DFT results

Y₃CuAl₄ (Pmmn) | DFT (r2SCAN) | mean Bader charge (Y): 1.50 e | mean Bader charge (Cu): -2.03 e | mean Bader charge (Al): -0.61 e